Simulation summary

Mg₇SiN₆ [Ibam, No. 72]
functional: Boltzmann equation in r2SCAN
share of the lattice thermal conductivity that is tunnelling between modes at 300 K by the Boltzmann equation in r2SCAN: 10.67 %
ratio of the best direction's lattice thermal conductivity to the worst's at 300 K by the Boltzmann equation in r2SCAN: 1.22
lattice thermal conductivity in its worst direction at 300 K by the Boltzmann equation in r2SCAN: 7.33 W/(m K)
mean width of the phonons, as a share of their frequency, at 300 K by the Boltzmann equation in r2SCAN: 1.89 %
mean lattice thermal conductivity in r2SCAN at 300 K: 8.4 W/(m K)